{"compound": "amorphous ternary oxide containing indium and gallium in a mole ratio of 1 to 2", "system": "Ga atom (bonded to 5 O at 1.87 to 2.13 Å), defect-free, quenched sample 3", "method": "r²SCAN with semicore states", "remark": "such values missed their lab check; a learned potential made the glass", "quadrupole coupling C_Q of ⁷¹Ga [MHz]": -18.9}
{"compound": "amorphous ternary oxide containing gallium and zinc in a mole ratio of 5 to 1", "system": "Ga atom (bonded to 6 O at 1.93 to 2.25 Å), defect-free, quenched sample 6", "method": "LAK on r²SCAN geometries", "remark": "such values missed their lab check; a learned potential made the glass", "quadrupole coupling C_Q of ⁷¹Ga [MHz]": 13.6}
{"compound": "amorphous In-Ga oxide (In:Ga = 1:5)", "system": "Ga atom (neighbours O at 1.86, 1.89 and 1.90 Å; H at 1.54 Å; nearest metal Ga at 3.09 Å; 1.54 Å from the defect) at an O vacancy holding one H (charge -1; as H on metal; the missing O was bonded to 3 Ga; nearest metals Ga at 1.7 Å, Ga at 1.8 Å, Ga at 2.2 Å, In at 3.2 Å and Ga at 3.4 Å)", "method": "r2SCAN meta-GGA", "remark": "such values missed their lab check; a learned potential made the glass; metals trap two of the electrons, and in HSE06 such forms are almost never as stable as charge +1", "quadrupole coupling C_Q of ⁷¹Ga [MHz]": -15.7, "field-gradient asymmetry η": 0.88}
{"compound": "amorphous ternary oxide containing gallium and zinc in a mole ratio of 1 to 2", "system": "Ga atom (with a share of the trapped electrons; neighbours O at 1.98, 1.98 and 2.12 Å; nearest metal Ga at 3.11 Å; 2.49 Å from the defect) at interstitial H (charge -1; as a hydroxyl; nearest metals Zn at 2.5 Å, Ga at 2.5 Å, Zn at 2.6 Å, Ga at 2.7 Å and Zn at 2.8 Å)", "method": "LAK on r²SCAN geometries", "remark": "such values missed their lab check; a learned potential made the glass; it may ionize in a larger cell; metals trap two of the electrons, and in HSE06 such forms are almost never as stable as charge +1; the sign means little, as η is near 1", "quadrupole coupling C_Q of ⁷¹Ga [MHz]": -20.7, "field-gradient asymmetry η": 0.98}
{"compound": "a-Ga2O3", "system": "Ga atom (neighbours O at 1.85, 1.86, 1.92 and 1.96 Å; nearest metal Ga at 3.03 Å; 3.26 Å from the defect) at interstitial H (charge +1; as a hydroxyl; nearest metals Ga at 2.4 Å, Ga at 2.5 Å, Ga at 2.8 Å, Ga at 3.0 Å and Ga at 3.1 Å)", "method": "LAK on r²SCAN geometries", "remark": "such values missed their lab check; a learned potential made the glass; includes a lasting rearrangement of the glass", "quadrupole coupling C_Q of ⁷¹Ga [MHz]": 15.7, "field-gradient asymmetry η": 0.62}
{"compound": "amorphous ternary oxide containing indium and gallium in a mole ratio of 2 to 1", "system": "Ga atom (bonded to 4 O; 3.12 Å from the defect) at an O vacancy holding one H (charge -1; as H on metal; the missing O was bonded to 2 In and 1 Ga; nearest metals Ga at 1.6 Å, In at 1.9 Å, In at 2.4 Å, In at 3.1 Å and Ga at 3.1 Å)", "method": "HSE06 on r²SCAN geometries", "remark": "such values missed their lab check; a learned potential made the glass; metals trap two of the electrons, and in HSE06 such forms are almost never as stable as charge +1", "quadrupole coupling C_Q of ⁷¹Ga [MHz]": -17.5}
{"compound": "a-InGaZnO (In:Ga:Zn = 1:4:1)", "system": "Ga atom (bonded to 5 O; 3.36 Å from the defect) at an O vacancy holding one H (charge -1; as H on metal; the missing O was bonded to 1 In, 2 Ga and 1 Zn; nearest metals Ga at 1.7 Å, Zn at 2.1 Å, In at 2.3 Å, Ga at 2.6 Å and Ga at 3.4 Å)", "method": "HSE06 on r²SCAN geometries", "remark": "such values missed their lab check; a learned potential made the glass; metals trap two of the electrons, and in HSE06 such forms are almost never as stable as charge +1; includes a lasting rearrangement of the glass", "quadrupole coupling C_Q of ⁷¹Ga [MHz]": 12.0}
{"compound": "amorphous In-Ga-Zn oxide (In:Ga:Zn = 1:1:2)", "system": "Ga atom (neighbours O at 1.89, 1.94, 1.99 and 2.00 Å; H at 1.66 Å; nearest metal Zn at 3.14 Å; 1.66 Å from the defect) at an O vacancy with one H 2.2 Å away (charge -1; as H on metal; the missing O was bonded to 2 Ga and 1 Zn; the metals nearest to the vacant site are Ga at 1.6 Å, Zn at 1.7 Å, Ga at 2.7 Å, Zn at 3.1 Å and Zn at 3.2 Å)", "method": "r2SCAN meta-GGA", "remark": "such values missed their lab check; a learned potential made the glass; metals trap two of the electrons, and in HSE06 such forms are almost never as stable as charge +1; includes a lasting rearrangement of the glass", "quadrupole coupling C_Q of ⁷¹Ga [MHz]": -10.0, "field-gradient asymmetry η": 0.80}
{"compound": "a-InGaZnO (In:Ga:Zn = 3:2:1)", "system": "Ga atom (bonded to 4 O; 2.96 Å from the defect) at interstitial H (charge +1; as a hydroxyl; nearest metals Zn at 2.3 Å, Ga at 2.4 Å, In at 2.6 Å, Ga at 3.0 Å and In at 3.0 Å)", "method": "HSE06 on r²SCAN geometries", "remark": "such values missed their lab check; a learned potential made the glass", "quadrupole coupling C_Q of ⁷¹Ga [MHz]": 12.8}
{"compound": "amorphous ternary oxide containing gallium and zinc in a mole ratio of 2 to 1", "system": "Ga atom (bonded to 5 O; 3.85 Å from the defect) at an O vacancy (charge 0; the missing O was bonded to 2 Ga and 1 Zn; nearest metals Ga at 1.4 Å, Ga at 1.5 Å, Zn at 2.1 Å, Zn at 3.1 Å and Ga at 3.1 Å)", "method": "r2SCAN meta-GGA", "remark": "such values missed their lab check; a learned potential made the glass", "quadrupole coupling C_Q of ⁷¹Ga [MHz]": 14.4, "field-gradient asymmetry η": 0.64}
{"compound": "a-InGaZnO (In:Ga:Zn = 2:3:1)", "system": "Ga atom (bonded to 5 O at 1.86 to 2.12 Å), defect-free, quenched sample 8", "method": "r²SCAN with semicore states", "remark": "such values missed their lab check; a learned potential made the glass", "quadrupole coupling C_Q of ⁷¹Ga [MHz]": 24.0}
{"compound": "a-InGaZnO (In:Ga:Zn = 1:2:1)", "system": "Ga atom (neighbours O at 1.91, 1.92, 1.94 and 2.02 Å; H at 1.60 Å; nearest metal Ga at 2.93 Å; 1.6 Å from the defect) at an O vacancy holding one H (charge -1; as H on metal; the missing O was bonded to 1 In and 2 Ga; nearest metals Ga at 1.7 Å, Ga at 2.1 Å, Ga at 2.5 Å, In at 3.2 Å and In at 3.4 Å)", "method": "r2SCAN meta-GGA", "remark": "such values missed their lab check; a learned potential made the glass; metals trap two of the electrons, and in HSE06 such forms are almost never as stable as charge +1; includes a lasting rearrangement of the glass", "quadrupole coupling C_Q of ⁷¹Ga [MHz]": 7.9, "field-gradient asymmetry η": 0.83}
{"compound": "amorphous In-Ga oxide (In:Ga = 1:1)", "system": "Ga atom (bonded to 4 O; 3.40 Å from the defect) at interstitial H (charge -1; as H on metal; nearest metals In at 1.8 Å, In at 2.2 Å, In at 2.5 Å, Ga at 3.0 Å and Ga at 3.2 Å)", "method": "r2SCAN meta-GGA", "remark": "such values missed their lab check; a learned potential made the glass; usually not the lowest form at this charge", "quadrupole coupling C_Q of ⁷¹Ga [MHz]": 14.5, "field-gradient asymmetry η": 0.57}
{"compound": "amorphous In-Ga-Zn oxide (In:Ga:Zn = 1:3:2)", "system": "Ga atom (neighbours O at 1.91, 1.91, 1.99, 2.06 and 2.12 Å; H at 1.88 Å; nearest metal Zn at 2.86 Å; 1.88 Å from the defect) at interstitial H (charge -1; as H on metal; nearest metals In at 1.9 Å, Ga at 1.9 Å, Zn at 2.0 Å, Ga at 3.1 Å and Ga at 3.3 Å)", "method": "HSE06 on r²SCAN geometries", "remark": "such values missed their lab check; a learned potential made the glass; usually not the lowest form at this charge; the sign means little, as η is near 1", "quadrupole coupling C_Q of ⁷¹Ga [MHz]": -16.2, "field-gradient asymmetry η": 1}
{"compound": "a-InGaZnO (In:Ga:Zn = 2:1:3)", "system": "Ga atom (bonded to 4 O; 3.82 Å from the defect) at an O vacancy holding one H (charge +1; as H on metal; the missing O was bonded to 1 In and 2 Zn; nearest metals Zn at 1.8 Å, In at 2.0 Å, Zn at 2.6 Å, Zn at 3.4 Å and Zn at 3.4 Å)", "method": "r2SCAN meta-GGA", "remark": "such values missed their lab check; a learned potential made the glass", "quadrupole coupling C_Q of ⁷¹Ga [MHz]": -11.8, "field-gradient asymmetry η": 0.60}
{"compound": "amorphous Ga-Zn oxide (Ga:Zn = 1:1)", "system": "Ga atom (bonded to 4 O; 3.04 Å from the defect) at interstitial H (charge -1; as a hydroxyl; nearest metals Zn at 2.4 Å, Zn at 2.5 Å, Ga at 2.6 Å, Zn at 2.7 Å and Ga at 2.9 Å)", "method": "LAK on r²SCAN geometries", "remark": "such values missed their lab check; a learned potential made the glass; metals trap two of the electrons", "quadrupole coupling C_Q of ⁷¹Ga [MHz]": 16.6}